First-principles data

Q: What does rev-vdW-DF2//r2SCAN+rVV10 give for bis(ethylcyclopentadienyl)ruthenium adsorbed on a full inhibitor layer of acetic acid (bound by AcOH + NH2* → C2H3O2* + NH3; 4.3 per nm²) on amorphous Si3N4 with 4.3 NH2 and 4.3 NH per nm² (1.16 nm² cell) (remark: not checked against measurements; one patch of a glass that a learned potential made; the slab has a lower form)?
A: The energy change on adsorption of the intact molecule (negative if bound) is -0.68 eV.

Q: What does LAK on r2SCAN geometries give for an O atom (bonded to 2 In and 1 Ga; 2.76 Å from the defect) at interstitial H (charge -1; as H on metal; nearest metals In at 1.9 Å, In at 2.0 Å, In at 2.8 Å, In at 3.1 Å and In at 3.4 Å) in amorphous 2:2:1 indium-gallium-zinc oxide (remark: such values missed their lab check; a learned potential made the glass; usually not the lowest form at this charge)?
A: The ¹⁷O quadrupolar coupling constant C_Q is 4.88 MHz.

Q: What does rev-vdW-DF2//r2SCAN+rVV10 give for the reaction O-H* + Hf(OMe)4 → O-Hf(OMe)3* + MeOH (first ligand exchange) on α-cristobalite SiO2(101) with 4.9 single silanols per nm² (1.63 nm² cell) (remark: r2SCAN+rVV10 missed its lab check on barriers)?
A: The activation energy from the adsorbed state is 0.00 eV, the transition-state energy relative to the separated reactants is -1.24 eV, the energy barrier of the reverse surface reaction, from adsorbed products is 0.55 eV and the maximum uphill energy along the full pathway through desorption, from any state to any later one is 0.80 eV.

Task: estimate the r²SCAN result for palladium incorporated on the nickel sublattice complexed with a missing nickel atom in B31 NiSi (lowest-energy structure on the migration pathway) (remark: a rival form or path lies close; not checked against measurements).
Answer: trace of the relaxation volume tensor 1.5 Å3

Task: estimate the ωB97X-D3(BJ) result for gaseous [(LiCl)2]⁺ (doublet, cation of: lithium chloride dimer).
Answer: ZPE 0.105 eV

Task: estimate the GGA-PBEsol result for La2Te5 (Cmcm, #63) (structure optimized with r2SCAN, axes chosen so that b > c > a) (remark: without dispersion, so weakly bound layers or chains may lie too far apart).
Answer: ballistic conductance per unit area across the (001) plane 0.419 ×10¹⁵ S/m², ballistic conductance per unit area across the (100) plane 0.419 ×10¹⁵ S/m², ballistic conductance per unit area across the (010) plane 0.00494 ×10¹⁵ S/m², ballistic conductance per unit area across the (110) plane 0.417 ×10¹⁵ S/m², ballistic conductance per unit area across the (101) plane 0.348 ×10¹⁵ S/m² and ballistic conductance per unit area across the (011) plane 0.417 ×10¹⁵ S/m²

Task: estimate the RPBE on r2SCAN geometries result for Al substituting for Ta in amorphous Ni50Ta50 (mean across local environments, one per site) (remark: not checked against measurements; a learned potential made the glass; only 2 sites gave a value).
Answer: substitution energy with bulk Al and bulk Ta as reference states -0.78 eV

Task: estimate the transition-state theory on r2SCAN+rVV10 result for the reaction Si-CH3 + HCl → Si-Cl + CH4 of one molecule with one Si-CH3 bond in OSG (SiCOH) with two methyl groups per three Si atoms (modeled as Si27C18O45H54) (single typical site: bond length 1.85 Å, Si under attack with 3 O and 1 C neighbors, departing C with 3 H and 1 Si neighbors and angles to the bond of 108°, 112° and 113°) (remark: not checked against measurements; the glass is a bond-switching model; may be several orders of magnitude too high; no tunnelling or back reaction).
Answer: common logarithm of the rate constant in s⁻¹ at T = 25 °C, given a molecule neighboring the bond -21.9 and log10 of the reaction rate per bond in s⁻¹ at 25 °C, in equilibrium with the gas at 1 bar -23.1

Q: What does rev-vdW-DF2 give for the band of the Ge-O stretch of OH bonded to Ge (2 modes per cell) at the reacting site before the step O-H* + HfCl4 → O-HfCl3* + HCl on fully passivated Ge(100)-2×1 with one OH on each dimer atom along one side of the row and one H on each along the other (simulation cell of 1.3 nm²)?
A: The intensity-weighted band centre (harmonic) is 613 cm^-1.

Q: What does r2SCAN+rVV10 give for the 180° domain boundary on (10-10) in wurtzite LiI (IDB* running along the zigzag direction) (remark: not checked against measurements; small changes of the gap are unreliable)?
A: The theoretical bandgap energy (of a single domain, on the supercell's k-mesh) is 5.0 eV, the theoretical bandgap energy (with the walls, on the supercell's k-mesh) is 5.0 eV, the valence band edge relative to the single-domain value is 0.03 eV and the conduction band minimum relative to that of a single domain is 0.00 eV.

Q: What does r²SCAN give for As on N's site next to As on N's site in wurtzite GaN (P63mc) (charge 0, atom: Ga with 2 N at 1.91 Å and 2 As at 2.25 to 2.26 Å, 2.3 Å from the defect)?
A: The ground-state partial charge on gallium from Bader analysis is 1.18 e and the Bader charge difference Δq of Ga (defective minus pristine crystal) is -0.43 e.

Q: What does r2SCAN on HSE06 geometries give for a missing boron atom in c-BN (charge -2, spin 1/2, about C3v symmetry, nucleus: N with 3 B at 1.47 to 1.48 Å, 2.77 Å from the atom with the most spin, mean of 3 alike) (remark: in a test radical the isotropic part was over 25% off the all-electron value)?
A: The ¹⁴N isotropic hyperfine coupling constant is 6.54 MHz and the ¹⁴N anisotropic hyperfine constant b (A∥ = a + 2b) is 3.40 MHz.

Task: estimate the ωB97M-V//ωB97X-D3(BJ) result for gaseous Hf(NH2)(NMe2)2 (name: amidobis(dimethylamido)hafnium).
Answer: E(cation//cation) − E(cation//neutral) -0.20 eV

Task: estimate the transition-state theory on ωB97M-V//r2SCAN+rVV10 result for butanethiol adsorbed on a-HfO2 surface covered with fluorine at 6.7 atoms/nm² (in-plane cell area 1.19 nm², pressure of the gas 10 Pa) (remark: not checked against measurements; includes a rearrangement of the surface; one patch of a glass that a learned potential made; the slab has a lower form).
Answer: log10 of the equilibrium fractional coverage of the molecular (non-dissociated) precursor state at 250 °C, ignoring its reactions -1.5

Task: estimate the ωB97M-V//ωB97X-D3(BJ) result for the reaction of RhCl(CO)2 with Si2H6 to form Rh(SiH3)(CO)2 and SiH3Cl in the gas phase.
Answer: quantum tunnelling correction factor at 100 °C from the Eckart model for the highest transition state 1, quantum tunnelling correction factor at 200 °C from the Eckart model for the highest transition state 1, quantum tunnelling correction factor at 300 °C from the Eckart model for the highest transition state 1 and quantum tunnelling correction factor at 400 °C from the Eckart model for the highest transition state 1

Task: estimate the rev-vdW-DF2 result for scission of CH3O* into CH3* and O* on the (100) face of the δ phase of Ni2Si terminated by Ni (axes b < a < c) (remark: this method missed its lab check).
Answer: reaction barrier measured from the adsorbed reactant 1.37 eV

Task: estimate the transition-state theory on rev-vdW-DF2//r2SCAN+rVV10 result for H2 adsorbed on W(110)-(2×1)-O (0.5 ML, threefold hollow sites) (in-plane cell area 1.13 nm², pressure of the gas 10 Pa) (remark: not checked against measurements).
Answer: log10 of the equilibrium fractional coverage of the molecular (non-dissociated) precursor state at 250 °C, ignoring its reactions -6.6

Task: estimate the harmonic transition-state theory on rev-vdW-DF2 result for *CHCHCHCHCHCHCHCH + *O → *CHCHCHCHCHCHCCH + *OH on Cu(111) (remark: this method missed its lab check on barriers).
Answer: log₁₀(k1/s⁻¹), forward step, per site with θ = 1 for each adsorbed reactant, T = 200 °C 2.2, log₁₀(k1/s⁻¹), forward step, per site with θ = 1 for each adsorbed reactant, T = 300 °C 4.2, log₁₀(k1/s⁻¹), forward step, per site with θ = 1 for each adsorbed reactant, T = 400 °C 5.6 and log10 of the reverse rate constant in s⁻¹ at 300 °C, per site at unit coverages 2.9

Task: estimate the r2SCAN-D4//ωB97X-D3(BJ) result for the gas-phase ligand exchange Ni(CH2CHCH2)Cp + Al(CH3)3 → Ni(CH2CHCH2)(CH3) + Al(CH3)2Cp (remark: not checked against measurements).
Answer: H(TS) − ΣH(isolated starting reactants) at 298 K for step 1 of 2 on the singlet path 36.6 kJ/mol

Task: estimate the r²SCAN result for face-centered cubic Rh(100) with a commensurate 1×1 adlayer of atomic oxygen (one atom per cell) (primitive surface unit cell) (remark: the layer's order was imposed).
Answer: mean Rh–O bond distance across the interface between added atoms and substrate 1.88 Å

Task: estimate the ωB97M-V/C-PCM//B3LYP-D4 result for the aqueous-phase reaction between H2O2 and Zr(OH)3(NHZr(OH)3) producing Zr(OH)3(OOH) and Zr(OH)3(NH2) (1 M in pure H2O, no dissociation, no explicit solvent waters) (remark: checked against only a few measurements).
Answer: Gibbs free energy of reaction at 25 °C -86.3 kJ/mol

Task: estimate the ωB97X-D3(BJ) result for gaseous Hf(NH2)4 (name: tetraamidohafnium).
Answer: r(Hf-N) (center to ligand) 2.052 Å, smallest nitrogen–hafnium–nitrogen angle 108 ° and widest N–Hf–N angle 110 °

Task: estimate the HSE result for fluorine incorporated on the oxygen sublattice complexed with a missing oxygen atom in monoclinic ZrO2 (P21/c, #14) (charge 0, spin 1/2, on the O site with 4 Zr at a mean 2.21 Å and the O site with 3 Zr at a mean 2.09 Å, about C1 symmetry, nucleus: O with 3 Zr at 2.05 to 2.14 Å, 5.08 Å from the atom with the most spin).
Answer: site-projected net spin of p character (PAW sphere) 0.002 electrons

Q: What does DD-r2SCAN give for a vacancy of C in 4H-SiC (P63mc) (in its lowest form at each charge) (remark: not checked against measurements)?
A: The Ω_rel at q = 0 is -1.8 Å3, the formation energy sensitivity to equibiaxial tensile strain in the (001) plane for the defect with charge 0, ∂E_form/∂ε is 65 meV/%, the strain derivative of the defect formation energy for uniaxial stress along [100] (tensile strain positive), charge state 0, minimum over defect orientations is -34 meV/% and the strain derivative of the defect formation energy for uniaxial stress along [100] (tensile strain positive), charge state 0, maximum over defect orientations is 146 meV/%.